wurtzite GaN (P63mc), Zn on Ga's site next to Zn on Ga's site, charge 0, spin 1, about Cs symmetry, nucleus: Ga with 4 N at 1.93 to 1.94 Å, 1.93 Å from the atom with the most spin by DD-PBE0 on HSE06 geometries (remark: probably depends on the cell's size; the isotropic part lacks core polarization) -> isotropic hyperfine parameter a(⁶⁹Ga) -59.7 MHz, Ga-69 dipolar hyperfine constant A_dip (A∥ = A_iso + 2A_dip) 1.48 MHz